DFT results

* Ti3GeO8 (P-4m2): r2SCAN+U shear elastic modulus 60 GPa, elastic modulus (E) 164 GPa